Simulation summary

Calculations on the Y(SH)$_{2}$⁺ + SH + 2e⁻ channel in electron ionization of gas-phase Y(SH)$_{3}$ with PBE0-D3(BJ)//ωB97X-D3(BJ) (remark: not checked against measurements) yield a thermochemical threshold energy at 0 K of 10.20 eV.
Calculations on the gas-phase dissociative electron attachment e⁻ + n-C3F7 → CF3CF2CF + F⁻ (parent molecule: heptafluoropropyl radical) with PBE0-D3(BJ)//ωB97X-D3(BJ) (remark: not checked against measurements) yield a thermochemical threshold energy at 0 K of 1.80 eV.
Calculations on the gas-phase dissociative ionization e⁻ + ScEtCl2 → ScEtCl⁺ (rearranged) + Cl + 2 e⁻ with CCSD(T)//ωB97X-D3(BJ) (remark: not checked against measurements) yield a thermochemical threshold energy at 0 K of 11.63 eV.
Calculations on O⁺ fragment ion production via e⁻ + GeO(OH) → Ge(OH) + O⁺ + 2e⁻ in the gas phase with ωB97M-V//ωB97X-D3(BJ) (remark: not checked against measurements) yield a thermochemical threshold energy at 0 K of 17.82 eV.
With r2SCAN-D4//ωB97X-D3(BJ), we obtain for the gas-phase dissociative ionization e⁻ + P(vinyl) → P + C2H3⁺ + 2 e⁻ (remark: not checked against measurements) a thermochemical threshold energy at 0 K of 12.23 eV.
Calculations on the gas-phase ion-pair formation e⁻ + EtNH2 → NH2CH2CH2⁺ (rearranged) + H⁻ + e⁻ (parent molecule: ethylamine) with B2GP-PLYP-D3(BJ)//ωB97X-D3(BJ) (remark: not checked against measurements) yield a thermochemical threshold energy at 0 K of 8.92 eV.
Calculations on the gas-phase dissociative ionization e⁻ + SnMe2(OH) → SnMe2 + OH⁺ + 2 e⁻ with PBE0-D3(BJ)//ωB97X-D3(BJ) (remark: not checked against measurements) yield a thermochemical threshold energy at 0 K of 15.76 eV.
With B2GP-PLYP-D3(BJ)//ωB97X-D3(BJ), we obtain for F⁺ fragment ion production via e⁻ + ZnHF → ZnH + F⁺ + 2e⁻ in the gas phase (remark: not checked against measurements) a thermochemical threshold energy at 0 K of 22.83 eV.
With ωB97M-V//ωB97X-D3(BJ), we obtain for the gas-phase ion-pair formation e⁻ + SiH2(NEt2)2 → SiH2(NEt2)⁻ + NEt2⁺ (rearranged) + e⁻ (remark: not checked against measurements) a thermochemical threshold energy at 0 K of 7.91 eV.
Calculations on the gas-phase dissociative ionization e⁻ + BF3(OMe2) → BF3⁺ + Me2O + 2 e⁻ with ωB97M-V//ωB97X-D3(BJ) (remark: not checked against measurements; unsure, as CCSD(T) disagrees) yield a thermochemical threshold energy at 0 K of 15.82 eV.
With r2SCAN-D4//ωB97X-D3(BJ), we obtain for the gas-phase ion-pair formation e⁻ + GeMe2Br → GeMe2⁺ + Br⁻ + e⁻ (remark: not checked against measurements) a thermochemical threshold energy at 0 K of 7.21 eV.
With r2SCAN-D4//ωB97X-D3(BJ), we obtain for the gas-phase dissociative electron attachment e⁻ + SiCl3(NSi2H6) → SiCl2(NSi2H6) + Cl⁻ (remark: not checked against measurements) a thermochemical threshold energy at 0 K of 1.06 eV.
With PBE0-D3(BJ)//ωB97X-D3(BJ), we obtain for the gas-phase dissociative ionization e⁻ + Rh(MeCp)(CO)2 → Rh(MeCp)(CO)⁺ + CO + 2 e⁻ (remark: not checked against measurements) a thermochemical threshold energy at 0 K of 9.00 eV.
Calculations on electron-impact cracking of GaFI gas to GaF⁺ + I + 2e⁻ with B2GP-PLYP-D3(BJ)//ωB97X-D3(BJ) (remark: not checked against measurements) yield a thermochemical threshold energy at 0 K of 11.32 eV.
Calculations on the Br-loss channel forming NiBr⁻ in DEA to gaseous NiBr$_{2}$ with B2GP-PLYP-D3(BJ)//ωB97X-D3(BJ) (remark: not checked against measurements; a ground state's spin is unsure; an electronic state is unsure) yield a thermochemical threshold energy at 0 K of 2.01 eV.
With B2GP-PLYP-D3(BJ)//ωB97X-D3(BJ), we obtain for the gas-phase dissociative electron attachment e⁻ + CoCl2(PMe3) → CoCl(PMe3)⁻ + Cl (remark: not checked against measurements; a ground state's spin is unsure; spin-contaminated; an electronic state is unsure) a thermochemical threshold energy at 0 K of 3.44 eV.
Calculations on electron-impact cracking of ZnHF gas to ZnF⁺ + H + 2e⁻ with PBE0-D3(BJ)//ωB97X-D3(BJ) (remark: not checked against measurements) yield a thermochemical threshold energy at 0 K of 12.82 eV.
With PBE0-D3(BJ)//ωB97X-D3(BJ), we obtain for dissociative electron capture by gaseous RuO$_{2}$F$_{2}$ to give RuO$_{2}$F + F⁻ (remark: not checked against measurements) a thermochemical threshold energy at 0 K of -0.16 eV.
With CCSD(T)//ωB97X-D3(BJ), we obtain for the gas-phase dissociative ionization e⁻ + SiHMe2 → SiMe2 + H⁺ + 2 e⁻ (remark: not checked against measurements) a thermochemical threshold energy at 0 K of 16.39 eV.
With PBE0-D3(BJ)//ωB97X-D3(BJ), we obtain for the gas-phase dissociative ionization e⁻ + GaMe2(SMe) → GaMe2⁺ + SMe + 2 e⁻ (remark: not checked against measurements) a thermochemical threshold energy at 0 K of 9.42 eV.
Calculations on the reaction CBrI(g) + e⁻ → CBr⁺(g) + I⁻(g) + e⁻ with B2GP-PLYP-D3(BJ)//ωB97X-D3(BJ) (remark: not checked against measurements) yield a thermochemical threshold energy at 0 K of 7.79 eV.
With ωB97M-V//ωB97X-D3(BJ), we obtain for the gas-phase dissociative ionization e⁻ + RuMeF3 → RuMeF2 + F⁺ + 2 e⁻ (remark: not checked against measurements; a ground state's spin is unsure) a thermochemical threshold energy at 0 K of 20.67 eV.
Calculations on the gas-phase dissociative electron attachment e⁻ + Zn(SiMe3) → Zn + SiMe3⁻ with B2GP-PLYP-D3(BJ)//ωB97X-D3(BJ) (remark: not checked against measurements) yield a thermochemical threshold energy at 0 K of -0.18 eV.
With r2SCAN-D4//ωB97X-D3(BJ), we obtain for the Br-loss channel forming RhBr⁻ in DEA to gaseous RhBr$_{2}$ (remark: not checked against measurements) a thermochemical threshold energy at 0 K of 1.27 eV.